Relaxed structures from a DFT study of Sr on Hf's site next to Ti on Hf's site in HfO2 (Pca21)

They can include metastable forms and reference structures, such as a clean host or a free molecule. Learned potentials proposed many of the starting structures, and made any amorphous part.

A periodic cell (Hf46O96SrTi, charge -4, net moment 2 μB), relaxed in DD-r2SCAN (21.2% exact exchange):
144
Lattice="-5.2256 -10.0338 5.043 -5.2256 5.0169 -10.086 5.2256 -5.0169 -10.086" pbc="T T T"
Hf -0.167 -1.173 -17.637
O -1.389 -4.817 -16.396
O -1.39 0.202 -16.347
O -0.703 -2.165 -15.81
Hf -2.437 -6.168 -15.127
Hf 0.179 -3.855 -15.131
Hf -2.445 -1.17 -15.111
O -3.789 -5.159 -13.927
O -1.188 -4.815 -13.861
O -3.826 -0.181 -13.86
O -1.222 0.211 -13.852
O -1.915 -7.177 -13.312
O -4.538 -2.851 -13.299
O 0.675 -2.863 -13.321
O -1.929 -2.154 -13.296
O -4.508 -7.967 -12.815
Hf -0.175 -6.186 -12.607
Hf -2.811 -3.887 -12.607
Hf 2.443 -3.834 -12.591
Hf -0.172 -1.161 -12.61
Hf -2.786 1.186 -12.58
Hf -2.826 -8.862 -12.548
Ti -5.465 -6.179 -12.509
O -1.359 -9.855 -11.351
O 3.704 -4.959 -11.414
O -1.382 -4.809 -11.351
O -4.003 -10.285 -11.289
O -3.933 -5.215 -11.31
O 1.173 -5.214 -11.341
O -4.013 -0.193 -11.344
O -1.397 0.193 -11.344
O -0.695 -7.163 -10.787
O 1.861 -2.853 -10.818
O -3.321 -2.848 -10.79
O -5.898 -2.143 -10.784
O -0.707 -2.144 -10.779
O -3.288 2.106 -10.718
O -3.199 -7.977 -10.552
O -5.949 -7.128 -10.59
Hf -2.46 -11.196 -10.108
Hf 0.167 -8.873 -10.113
Hf -5.055 -8.831 -10.105
Hf -2.457 -6.172 -10.078
Hf 2.76 -6.205 -10.064
Hf -5.061 -3.895 -10.113
Hf 0.157 -3.851 -10.091
Hf -2.452 -1.173 -10.09
Hf -5.064 1.164 -10.062
O -1.249 -9.818 -8.862
O -3.85 -10.25 -8.803
O -3.853 -5.226 -8.807
O 1.331 -5.232 -8.83
O -6.45 -4.815 -8.799
O -1.252 -4.816 -8.826
O -3.833 -0.221 -8.82
O -6.434 0.157 -8.827
O -1.232 0.189 -8.832
O 3.851 -4.993 -8.715
O -1.938 -12.214 -8.371
O 0.672 -7.878 -8.28
O 3.325 -7.286 -8.286
O -4.524 -2.877 -8.262
O 0.666 -2.886 -8.253
O -7.116 -2.169 -8.295
O -1.926 -2.157 -8.265
O -4.58 -7.896 -8.201
O -7.197 -7.131 -8.183
O -1.933 -7.124 -8.191
O -4.547 2.109 -8.23
Hf -0.209 -11.173 -7.617
Hf 2.424 -8.89 -7.558
Hf -2.807 -8.845 -7.586
Hf -5.415 -6.18 -7.55
Hf -2.789 -3.857 -7.561
Hf 2.458 -3.858 -7.582
Hf -5.388 -1.191 -7.563
Hf -0.167 -1.172 -7.576
Hf -2.783 1.161 -7.569
Hf -0.173 -6.185 -7.545
Hf -8.026 -3.85 -7.542
O -9.111 -5.328 -6.368
O -4.012 -10.209 -6.303
O 1.191 -10.219 -6.338
O -1.388 -9.688 -6.348
O -3.993 -5.213 -6.301
O 1.222 -5.21 -6.292
O -6.574 -4.782 -6.292
O -1.383 -4.803 -6.3
O -3.993 -0.207 -6.303
O -1.389 0.187 -6.314
O -0.884 -12.028 -5.989
O -8.404 -2.764 -5.854
O 1.908 -7.864 -5.76
O -3.309 2.137 -5.756
O -3.316 -7.864 -5.726
O -5.925 -7.16 -5.726
O -0.666 -7.127 -5.686
O -3.283 -2.869 -5.742
O 1.918 -2.846 -5.749
O -5.843 -2.116 -5.718
O -0.682 -2.148 -5.746
Hf -2.422 -11.168 -5.048
Hf -5.061 -8.856 -5.038
Hf 0.149 -8.899 -5.024
Hf -7.692 -6.155 -5.037
Hf -2.427 -6.19 -5.036
Hf -5.056 -3.848 -5.04
Hf 0.186 -3.834 -5.035
Hf -2.428 -1.169 -5.034
Sr 0.076 -13.736 -4.906
O -3.888 -10.245 -3.776
O -1.325 -9.761 -3.821
O -3.817 -5.199 -3.794
O -6.422 -4.842 -3.795
O -1.206 -4.817 -3.782
O -3.814 -0.193 -3.776
O -1.207 0.196 -3.797
O -8.998 -5.331 -3.674
O -1.93 -12.303 -3.387
O -1.905 -2.18 -3.253
O -4.518 -7.879 -3.237
O -7.118 -7.21 -3.212
O -1.937 -7.136 -3.187
O -4.524 -2.863 -3.214
O 0.688 -2.86 -3.206
Hf -2.767 -8.895 -2.534
Hf -5.397 -6.191 -2.534
Hf -0.17 -6.19 -2.516
Hf -2.772 -3.853 -2.529
Hf -0.16 -1.138 -2.484
O -4.005 -10.224 -1.28
O -4 -5.221 -1.285
O -1.395 -4.82 -1.26
O -1.411 -9.752 -1.2
O -3.318 -7.866 -0.712
O -5.925 -7.176 -0.726
O -3.318 -2.877 -0.725
O -0.687 -2.179 -0.691
Hf -2.433 -11.179 0.012
Hf -5.051 -8.859 -0.007
Hf -2.428 -6.205 -0.004
O -3.857 -10.204 1.231
O -3.822 -5.188 1.216
O -4.525 -7.849 1.781

A periodic cell (Hf46O96SrTi, charge -2), relaxed in r2SCAN:
144
Lattice="-5.2462 -10.0603 5.0588 -5.2462 5.0301 -10.1176 5.2462 -5.0301 -10.1176" pbc="T T T"
Hf -0.177 -1.184 -17.697
O -1.464 -4.908 -16.393
O -1.395 0.207 -16.394
O -0.709 -2.188 -15.876
Hf 0.157 -3.879 -15.17
Hf -2.451 -1.172 -15.164
Ti -2.371 -6.276 -15.131
O -3.801 -5.29 -13.982
O -1.206 -4.835 -13.894
O -3.838 -0.199 -13.902
O -1.22 0.202 -13.888
O -1.925 -7.208 -13.431
O 0.674 -2.878 -13.357
O -4.546 -2.906 -13.34
O -1.936 -2.169 -13.344
O -4.5 -7.896 -12.976
Hf -0.175 -6.204 -12.657
Hf -2.792 -3.904 -12.688
Hf -2.793 -8.909 -12.604
Hf -5.424 -6.202 -12.622
Hf 2.444 -3.866 -12.641
Hf -0.177 -1.175 -12.646
Hf -2.797 1.18 -12.624
O 3.708 -4.987 -11.454
O -1.39 -9.886 -11.38
O -4.018 -5.236 -11.39
O 1.155 -5.221 -11.377
O -1.426 -4.845 -11.382
O -4.03 -0.212 -11.378
O -1.409 0.192 -11.373
O -4.034 -10.279 -11.333
O -0.713 -7.21 -10.851
O -5.942 -7.152 -10.755
O -3.317 -2.884 -10.82
O 1.914 -2.871 -10.827
O -5.931 -2.175 -10.844
O -0.701 -2.16 -10.821
O -3.301 2.119 -10.771
O -3.252 -7.962 -10.663
Hf -2.471 -11.24 -10.12
Hf -5.079 -8.88 -10.118
Hf 0.177 -8.899 -10.133
Hf -2.45 -6.205 -10.1
Hf 2.772 -6.232 -10.083
Hf -5.069 -3.859 -10.119
Hf 0.159 -3.86 -10.121
Hf -2.459 -1.182 -10.119
Hf -5.074 1.158 -10.094
O -1.246 -9.842 -8.873
O -3.853 -5.229 -8.856
O 1.351 -5.24 -8.854
O -1.232 -4.83 -8.85
O -1.22 0.185 -8.855
O -3.864 -10.269 -8.833
O -6.472 -4.831 -8.845
O -3.839 -0.224 -8.841
O -6.451 0.165 -8.828
O 3.886 -4.963 -8.744
O -1.952 -12.242 -8.349
O -4.589 -7.891 -8.264
O 0.687 -7.889 -8.322
O 3.33 -7.288 -8.295
O -7.195 -7.175 -8.264
O -1.933 -7.154 -8.251
O -4.547 -2.877 -8.285
O 0.711 -2.864 -8.298
O -7.132 -2.194 -8.342
O -1.919 -2.171 -8.295
O -4.555 2.131 -8.272
Hf -0.201 -11.199 -7.617
Hf -2.821 -8.864 -7.611
Hf 2.437 -8.936 -7.558
Hf -5.426 -6.189 -7.576
Hf -0.163 -6.204 -7.579
Hf -8.03 -3.864 -7.597
Hf -2.791 -3.863 -7.589
Hf 2.459 -3.884 -7.601
Hf -5.427 -1.189 -7.556
Hf -0.163 -1.17 -7.597
Hf -2.798 1.166 -7.588
O 1.129 -10.165 -6.392
O -9.125 -5.324 -6.397
O -4.046 -10.241 -6.319
O -1.458 -9.703 -6.332
O -4.013 -5.222 -6.328
O 1.229 -5.214 -6.319
O -6.609 -4.767 -6.306
O -1.394 -4.813 -6.319
O -4.031 -0.193 -6.318
O -1.4 0.192 -6.326
O -0.821 -11.995 -5.908
O -8.382 -2.612 -5.853
O -3.349 -7.869 -5.76
O 1.918 -7.874 -5.761
O -5.954 -7.172 -5.763
O -3.306 -2.865 -5.771
O 1.936 -2.863 -5.756
O -0.68 -2.16 -5.774
O -3.327 2.15 -5.765
O -0.672 -7.151 -5.732
O -5.876 -2.108 -5.688
Hf -2.46 -11.19 -5.094
Hf -5.088 -8.872 -5.055
Hf 0.161 -8.905 -5.082
Hf -7.715 -6.18 -5.055
Hf -2.44 -6.2 -5.065
Hf -2.435 -1.175 -5.054
Sr 0.113 -13.826 -5.016
Hf -5.066 -3.854 -5.048
Hf 0.178 -3.849 -5.049
O -3.858 -10.241 -3.784
O -1.232 -9.861 -3.799
O -3.825 -5.221 -3.803
O -6.444 -4.848 -3.793
O -1.202 -4.845 -3.789
O -3.831 -0.209 -3.789
O -1.205 0.192 -3.802
O -9.017 -5.311 -3.682
O -1.884 -12.262 -3.285
O -1.902 -2.197 -3.273
O -4.538 -7.893 -3.239
O -7.142 -7.231 -3.225
O -1.924 -7.192 -3.233
O -4.541 -2.876 -3.218
O 0.7 -2.866 -3.222
Hf -2.793 -8.891 -2.533
Hf -5.418 -6.209 -2.532
Hf -0.158 -6.222 -2.537
Hf -2.78 -3.866 -2.534
Hf -0.163 -1.157 -2.491
O -4.027 -10.253 -1.273
O -1.408 -9.859 -1.257
O -4.02 -5.24 -1.281
O -1.396 -4.844 -1.258
O -3.317 -7.898 -0.71
O -5.94 -7.192 -0.703
O -3.324 -2.883 -0.729
O -0.677 -2.182 -0.685
Hf -2.463 -11.229 0.013
Hf -5.077 -8.885 0.004
Hf -2.438 -6.21 -0.002
O -3.849 -10.229 1.234
O -3.825 -5.217 1.225
O -4.543 -7.887 1.841

A periodic cell (Hf46O96SrTi, charge -3, net moment 1 μB), relaxed in r2SCAN:
144
Lattice="-5.2462 -10.0603 5.0588 -5.2462 5.0301 -10.1176 5.2462 -5.0301 -10.1176" pbc="T T T"
Hf -0.175 -1.18 -17.684
O -1.396 -4.827 -16.446
O -1.407 0.205 -16.385
O -0.703 -2.169 -15.856
Hf -2.443 -6.186 -15.184
Hf 0.18 -3.865 -15.176
Hf -2.459 -1.177 -15.156
O -3.802 -5.185 -13.973
O -1.188 -4.828 -13.901
O -3.84 -0.187 -13.898
O -1.225 0.203 -13.879
O -1.913 -7.203 -13.362
O 0.681 -2.872 -13.353
O -4.552 -2.862 -13.342
O -1.937 -2.165 -13.336
O -4.499 -7.81 -12.921
Hf -2.816 -3.896 -12.658
Hf -2.817 -8.873 -12.584
Hf -0.174 -6.205 -12.648
Hf 2.451 -3.85 -12.633
Hf -0.173 -1.171 -12.641
Hf -2.8 1.183 -12.616
Ti -5.48 -6.25 -12.545
O -1.389 -9.87 -11.387
O -4.012 -5.25 -11.395
O 1.165 -5.223 -11.372
O 3.713 -4.976 -11.446
O -1.414 -4.833 -11.383
O -4.035 -0.21 -11.373
O -1.408 0.19 -11.369
O -4.043 -10.272 -11.324
O -0.703 -7.192 -10.824
O -3.326 -2.883 -10.815
O 1.9 -2.867 -10.823
O -5.935 -2.184 -10.841
O -0.706 -2.158 -10.813
O -3.298 2.114 -10.755
O -5.969 -7.173 -10.702
O -3.241 -7.979 -10.621
Hf -2.472 -11.224 -10.132
Hf -5.089 -8.869 -10.103
Hf 0.171 -8.894 -10.139
Hf -2.467 -6.194 -10.113
Hf 2.77 -6.222 -10.09
Hf -5.081 -3.904 -10.149
Hf 0.16 -3.861 -10.118
Hf -2.461 -1.185 -10.119
Hf -5.08 1.166 -10.098
O -1.248 -9.841 -8.879
O -3.863 -5.239 -8.853
O 1.344 -5.244 -8.85
O -1.246 -4.828 -8.851
O -6.45 0.158 -8.854
O -1.227 0.189 -8.855
O -3.86 -10.277 -8.823
O -6.472 -4.834 -8.847
O -3.838 -0.22 -8.843
O 3.877 -4.981 -8.728
O -1.947 -12.242 -8.38
O 0.678 -7.896 -8.308
O 3.336 -7.295 -8.306
O -4.542 -2.884 -8.302
O 0.69 -2.876 -8.286
O -7.139 -2.18 -8.329
O -1.927 -2.165 -8.291
O -4.56 2.133 -8.268
O -4.594 -7.909 -8.23
O -7.207 -7.171 -8.241
O -1.942 -7.15 -8.233
Hf -0.205 -11.207 -7.637
Hf -2.816 -8.868 -7.602
Hf 2.436 -8.915 -7.584
Hf -5.436 -6.191 -7.574
Hf -0.174 -6.202 -7.572
Hf -8.054 -3.859 -7.574
Hf -2.798 -3.866 -7.593
Hf 2.46 -3.871 -7.595
Hf -5.404 -1.194 -7.588
Hf -0.165 -1.17 -7.597
Hf -2.794 1.167 -7.595
O 1.193 -10.237 -6.36
O -9.147 -5.352 -6.385
O -4.032 -10.243 -6.312
O -1.413 -9.702 -6.337
O -4.013 -5.226 -6.328
O 1.221 -5.221 -6.311
O -6.604 -4.795 -6.316
O -1.394 -4.812 -6.32
O -4.012 -0.2 -6.319
O -1.399 0.196 -6.329
O -0.859 -12.033 -5.973
O -8.435 -2.769 -5.886
O 1.919 -7.886 -5.776
O -3.296 -2.872 -5.769
O 1.922 -2.861 -5.757
O -0.682 -2.154 -5.766
O -3.326 2.16 -5.777
O -3.337 -7.879 -5.746
O -5.956 -7.177 -5.749
O -0.668 -7.147 -5.712
O -5.864 -2.124 -5.742
Hf -2.43 -11.194 -5.06
Hf -5.084 -8.875 -5.054
Hf -2.438 -6.202 -5.061
Hf -5.072 -3.855 -5.06
Hf -2.437 -1.173 -5.053
Sr 0.084 -13.796 -4.96
Hf 0.155 -8.918 -5.045
Hf -7.724 -6.166 -5.05
Hf 0.179 -3.847 -5.049
O -3.875 -10.253 -3.782
O -1.256 -9.843 -3.785
O -3.829 -5.218 -3.805
O -6.447 -4.842 -3.801
O -1.21 -4.835 -3.791
O -3.824 -0.197 -3.785
O -1.209 0.2 -3.803
O -9.028 -5.29 -3.666
O -1.904 -12.285 -3.315
O -1.91 -2.192 -3.268
O -4.541 -7.896 -3.24
O -7.152 -7.22 -3.221
O -1.938 -7.177 -3.221
O -4.539 -2.869 -3.228
O 0.692 -2.869 -3.212
Hf -2.778 -8.91 -2.542
Hf -5.42 -6.206 -2.543
Hf -0.171 -6.209 -2.532
Hf -2.785 -3.864 -2.538
Hf -0.164 -1.148 -2.495
O -4.027 -10.256 -1.277
O -1.413 -9.875 -1.256
O -4.026 -5.236 -1.284
O -1.406 -4.843 -1.262
O -3.315 -7.903 -0.716
O -5.944 -7.185 -0.718
O -3.33 -2.88 -0.726
O -0.69 -2.185 -0.688
Hf -2.458 -11.227 0.014
Hf -5.075 -8.884 -0.009
Hf -2.439 -6.222 -0.003
O -3.867 -10.237 1.237
O -3.829 -5.207 1.224
O -4.545 -7.871 1.79

A periodic cell (Hf46O96SrTi, charge -4, net moment 2 μB), relaxed in r2SCAN:
144
Lattice="-5.2462 -10.0603 5.0588 -5.2462 5.0301 -10.1176 5.2462 -5.0301 -10.1176" pbc="T T T"
Hf -0.171 -1.182 -17.689
O -1.402 -4.831 -16.442
O -1.403 0.206 -16.39
O -0.707 -2.172 -15.857
Hf -2.447 -6.19 -15.171
Hf 0.179 -3.866 -15.178
Hf -2.458 -1.177 -15.158
O -3.804 -5.175 -13.968
O -1.188 -4.825 -13.901
O -3.836 -0.182 -13.899
O -1.223 0.206 -13.885
O -1.903 -7.197 -13.359
O 0.677 -2.871 -13.361
O -4.556 -2.857 -13.342
O -1.939 -2.164 -13.336
O -4.491 -7.897 -12.917
Hf -2.849 -8.87 -12.591
Hf -0.173 -6.203 -12.648
Hf -2.823 -3.899 -12.649
Hf 2.453 -3.841 -12.632
Hf -0.173 -1.17 -12.646
Hf -2.798 1.189 -12.618
Ti -5.51 -6.194 -12.534
O -1.371 -9.874 -11.386
O -3.96 -5.247 -11.352
O 1.174 -5.229 -11.371
O 3.714 -4.973 -11.448
O -1.395 -4.821 -11.383
O -4.032 -0.196 -11.376
O -1.407 0.194 -11.373
O -4.036 -10.293 -11.322
O -0.699 -7.185 -10.82
O -3.331 -2.86 -10.826
O 1.87 -2.861 -10.85
O -0.709 -2.152 -10.81
O -5.916 -2.144 -10.816
O -3.3 2.115 -10.751
O -5.967 -7.154 -10.664
O -3.227 -7.99 -10.599
Hf -2.471 -11.22 -10.145
Hf -5.083 -8.858 -10.117
Hf 0.168 -8.897 -10.148
Hf -2.466 -6.189 -10.112
Hf 2.771 -6.223 -10.095
Hf -5.076 -3.905 -10.147
Hf 0.158 -3.863 -10.123
Hf -2.462 -1.178 -10.122
Hf -5.083 1.166 -10.096
O -1.253 -9.84 -8.886
O 1.341 -5.249 -8.853
O -6.454 0.16 -8.85
O -1.233 0.191 -8.855
O -3.861 -10.28 -8.826
O -3.864 -5.243 -8.833
O -6.469 -4.831 -8.825
O -1.252 -4.829 -8.849
O -3.843 -0.224 -8.844
O 3.875 -5.005 -8.736
O -1.949 -12.246 -8.405
O 0.672 -7.899 -8.305
O 3.333 -7.306 -8.307
O -4.541 -2.884 -8.287
O 0.672 -2.89 -8.28
O -7.144 -2.178 -8.324
O -1.934 -2.165 -8.29
O -4.566 2.118 -8.259
O -4.597 -7.914 -8.226
O -7.215 -7.162 -8.226
O -1.944 -7.148 -8.219
Hf -0.211 -11.205 -7.648
Hf -2.818 -8.871 -7.606
Hf 2.431 -8.918 -7.582
Hf -5.437 -6.194 -7.571
Hf -0.176 -6.204 -7.57
Hf -8.056 -3.863 -7.573
Hf -2.8 -3.868 -7.585
Hf 2.466 -3.872 -7.605
Hf -5.41 -1.196 -7.588
Hf -0.167 -1.176 -7.601
Hf -2.796 1.164 -7.594
O 1.186 -10.249 -6.356
O -1.401 -9.712 -6.355
O -9.149 -5.347 -6.386
O -4.032 -10.239 -6.318
O -4.014 -5.228 -6.318
O 1.221 -5.228 -6.309
O -6.605 -4.794 -6.31
O -1.393 -4.815 -6.315
O -4.013 -0.206 -6.318
O -1.399 0.191 -6.33
O -0.893 -12.068 -6.02
O -8.436 -2.771 -5.882
O 1.916 -7.887 -5.776
O -3.293 -2.875 -5.76
O 1.924 -2.854 -5.769
O -0.683 -2.154 -5.763
O -3.327 2.153 -5.779
O -3.331 -7.883 -5.743
O -5.952 -7.18 -5.745
O -0.669 -7.15 -5.705
O -5.865 -2.125 -5.739
Hf -2.428 -11.201 -5.064
Hf -5.082 -8.879 -5.053
Hf -7.724 -6.167 -5.051
Hf -2.435 -6.207 -5.051
Hf -5.075 -3.857 -5.056
Hf 0.188 -3.845 -5.052
Hf -2.435 -1.173 -5.05
Hf 0.151 -8.925 -5.04
Sr 0.077 -13.776 -4.934
O -3.898 -10.276 -3.786
O -1.317 -9.798 -3.816
O -3.827 -5.216 -3.803
O -6.444 -4.852 -3.806
O -1.207 -4.829 -3.79
O -3.822 -0.193 -3.784
O -1.206 0.199 -3.805
O -9.035 -5.334 -3.677
O -1.925 -12.341 -3.397
O -1.911 -2.187 -3.263
O -4.538 -7.899 -3.245
O -7.15 -7.227 -3.22
O -1.944 -7.162 -3.199
O -4.537 -2.868 -3.225
O 0.691 -2.866 -3.214
Hf -2.78 -8.923 -2.542
Hf -5.42 -6.205 -2.543
Hf -0.172 -6.208 -2.523
Hf -2.782 -3.863 -2.539
Hf -0.16 -1.141 -2.495
O -4.024 -10.252 -1.283
O -4.02 -5.236 -1.287
O -1.405 -4.828 -1.26
O -1.406 -9.764 -1.196
O -3.329 -7.886 -0.713
O -5.947 -7.193 -0.727
O -3.33 -2.883 -0.726
O -0.687 -2.184 -0.689
Hf -2.439 -11.211 0.001
Hf -5.07 -8.882 -0.01
Hf -2.435 -6.222 -0.006
O -3.867 -10.235 1.234
O -3.832 -5.205 1.221
O -4.544 -7.871 1.787
